Computed values

gas-phase ion-pair formation e⁻ + Ta(NEt)F3 → TaF3⁻ + NEt⁺ (rearranged) + e⁻
functional: ωB97M-V//ωB97X-D3(BJ)
remark: not checked against measurements
thermochemical threshold energy at 0 K: 11.81 eV

gas-phase dissociative ionization e⁻ + ReO2(NMe2) → ReO2 + NMe2⁺ + 2 e⁻
functional: CCSD(T)//ωB97X-D3(BJ)
remark: not checked against measurements; some of this molecule's thresholds have a large triples correction; a ground state's spin is unsure; the ion is taken intact, though it has a lower isomer
thermochemical threshold energy at 0 K: 13.48 eV

dissociative attachment process e + SnHCl3 → H + SnCl3⁻ in the gas phase
functional: PBE0-D3(BJ)//ωB97X-D3(BJ)
remark: not checked against measurements
thermochemical threshold energy at 0 K: -1.20 eV

electron-attachment-induced cleavage of vapor-phase OsBr3 into neutral OsBr2 and the atomic bromine anion
functional: CCSD(T)//ωB97X-D3(BJ)
remark: not checked against measurements
thermochemical threshold energy at 0 K: -0.77 eV

gas-phase dissociative electron attachment e⁻ + ReO2(OMe) → ReO2 + OCH3⁻
functional: PBE0-D3(BJ)//ωB97X-D3(BJ)
remark: not checked against measurements
thermochemical threshold energy at 0 K: 3.24 eV

gas-phase dissociative electron attachment e⁻ + TiF2(NMe2)2 → TiF(NMe2)2 + F⁻
functional: PBE0-D3(BJ)//ωB97X-D3(BJ)
remark: not checked against measurements
thermochemical threshold energy at 0 K: 2.73 eV

the gas-phase dissociative ionization e⁻ + Mg(EtCp) → Mg⁺ + EtCp + 2 e⁻
functional: r2SCAN-D4//ωB97X-D3(BJ)
remark: not checked against measurements
thermochemical threshold energy at 0 K: 9.38 eV

electron-attachment-induced cleavage of vapor-phase WOBr3 into neutral WOBr2 and the atomic bromine anion
functional: B2GP-PLYP-D3(BJ)//ωB97X-D3(BJ)
remark: not checked against measurements; a ground state's spin is unsure
thermochemical threshold energy at 0 K: 0.14 eV

gas-phase electron-impact dissociative ionization CF3CH2CH3 + e⁻ → CF3CH2⁺ (rearranged) + CH3 + 2e⁻, parent molecule: 1,1,1-trifluoropropane
functional: CCSD(T)//ωB97X-D3(BJ)
thermochemical threshold energy at 0 K: 13.00 eV

the gas-phase dissociative electron attachment e⁻ + RuHF3 → RuF3⁻ + H
functional: ωB97M-V//ωB97X-D3(BJ)
remark: not checked against measurements; a ground state's spin is unsure
thermochemical threshold energy at 0 K: -0.68 eV

gas-phase dissociative ionization e⁻ + SnMe3(NEt2) → SnMe3 + NEt2⁺ (rearranged) + 2 e⁻
functional: PBE0-D3(BJ)//ωB97X-D3(BJ)
remark: not checked against measurements
thermochemical threshold energy at 0 K: 7.71 eV

gas-phase dissociative electron attachment e⁻ + Nb(NtBu)(OH)2 → Nb(OH)2⁻ + NtBu
functional: r2SCAN-D4//ωB97X-D3(BJ)
remark: not checked against measurements
thermochemical threshold energy at 0 K: 4.87 eV

reaction V(OH)3(g) + e⁻ → V(OH)2⁺(g) + OH(g) + 2e⁻
functional: ωB97M-V//ωB97X-D3(BJ)
remark: not checked against measurements
thermochemical threshold energy at 0 K: 11.48 eV

gas-phase ion-pair process e⁻ + MoF(NH2) → MoF⁺ + NH2⁻ + e⁻
functional: r2SCAN-D4//ωB97X-D3(BJ)
remark: not checked against measurements
thermochemical threshold energy at 0 K: 11.10 eV

Cl⁻ + WClBr2⁺ ion-pair channel of gas-phase WCl2Br2 under electron impact
functional: B2GP-PLYP-D3(BJ)//ωB97X-D3(BJ)
remark: not checked against measurements; a ground state's spin is unsure
thermochemical threshold energy at 0 K: 8.38 eV

the gas-phase ion-pair formation e⁻ + Zr(OMe)4(CO) → Zr(OMe)3(CO)⁺ + OCH3⁻ + e⁻
functional: B2GP-PLYP-D3(BJ)//ωB97X-D3(BJ)
remark: not checked against measurements
thermochemical threshold energy at 0 K: 8.30 eV

gas-phase dissociative electron attachment e⁻ + GeCl2(OiPr) → GeCl(OiPr)⁻ + Cl
functional: PBE0-D3(BJ)//ωB97X-D3(BJ)
remark: not checked against measurements
thermochemical threshold energy at 0 K: 1.10 eV

the gas-phase dissociative electron attachment e⁻ + InHF2 → InHF⁻ + F
functional: CCSD(T)//ωB97X-D3(BJ)
remark: not checked against measurements
thermochemical threshold energy at 0 K: 2.79 eV

dissociative attachment process e + GeI3 → I + GeI2⁻ in the gas phase
functional: PBE0-D3(BJ)//ωB97X-D3(BJ)
remark: not checked against measurements
thermochemical threshold energy at 0 K: -0.69 eV

gas-phase dissociative ionization e⁻ + IrCp → Ir⁺ + Cp + 2 e⁻
functional: ωB97M-V//ωB97X-D3(BJ)
remark: not checked against measurements; includes a large, rough spin-orbit shift; a ground state's spin is unsure
thermochemical threshold energy at 0 K: 11.77 eV

electron-attachment-induced cleavage of vapor-phase HfCl2 into neutral HfCl and the atomic chlorine anion
functional: CCSD(T)//ωB97X-D3(BJ)
remark: not checked against measurements; spin-contaminated
thermochemical threshold energy at 0 K: 1.63 eV

the gas-phase dissociative ionization e⁻ + Mg(OMe)2 → Mg(OMe)⁺ + OCH3 + 2 e⁻
functional: PBE0-D3(BJ)//ωB97X-D3(BJ)
remark: not checked against measurements
thermochemical threshold energy at 0 K: 11.24 eV

Cl⁻ + CoF2⁺ ion-pair channel of gas-phase CoF2Cl under electron impact
functional: B2GP-PLYP-D3(BJ)//ωB97X-D3(BJ)
remark: not checked against measurements
thermochemical threshold energy at 0 K: 9.54 eV

the gas-phase ion-pair formation e⁻ + TaCl4(NSi2H6) → TaCl4⁻ + NSi2H6⁺ (rearranged) + e⁻
functional: ωB97M-V//ωB97X-D3(BJ)
remark: not checked against measurements; a ground state's spin is unsure
thermochemical threshold energy at 0 K: 7.64 eV

gas-phase ion-pair formation e⁻ + Mo(allyl) → Mo⁺ + allyl⁻ + e⁻
functional: B2GP-PLYP-D3(BJ)//ωB97X-D3(BJ)
remark: not checked against measurements
thermochemical threshold energy at 0 K: 8.52 eV

appearance of F⁺ from gaseous HfF3Cl under electron impact (co-products: HfF2Cl + 2 e⁻)
functional: B2GP-PLYP-D3(BJ)//ωB97X-D3(BJ)
remark: not checked against measurements
thermochemical threshold energy at 0 K: 24.27 eV

gas-phase ion-pair formation e⁻ + SnHMe3 → SnHMe2⁺ + CH3⁻ + e⁻
functional: B2GP-PLYP-D3(BJ)//ωB97X-D3(BJ)
remark: not checked against measurements
thermochemical threshold energy at 0 K: 9.59 eV

dissociative attachment process e + MoO2FCl → O + MoOFCl⁻ in the gas phase
functional: r2SCAN-D4//ωB97X-D3(BJ)
remark: not checked against measurements
thermochemical threshold energy at 0 K: 4.80 eV

gas-phase dissociative ionization e⁻ + Hf(MeCp)2Me → Hf(MeCp)2 + CH3⁺ + 2 e⁻
functional: PBE0-D3(BJ)//ωB97X-D3(BJ)
remark: not checked against measurements; a ground state's spin is unsure
thermochemical threshold energy at 0 K: 13.16 eV

dissociative attachment process e + LuCl2 → Cl + LuCl⁻ in the gas phase
functional: ωB97M-V//ωB97X-D3(BJ)
remark: not checked against measurements
thermochemical threshold energy at 0 K: 4.15 eV

the gas-phase dissociative ionization e⁻ + dmap → (CH3)2NCH2CHCH3 + O⁺ + 2 e⁻, parent molecule: 1-dimethylamino-2-propoxyl radical
functional: CCSD(T)//ωB97X-D3(BJ)
remark: not checked against measurements
thermochemical threshold energy at 0 K: 17.46 eV

electron ionization of gaseous Co(C2H4)2 with neutral loss of Co(C2H4) to leave C2H4⁺ and 2 free electrons
functional: PBE0-D3(BJ)//ωB97X-D3(BJ)
remark: not checked against measurements; a ground state's spin is unsure
thermochemical threshold energy at 0 K: 11.98 eV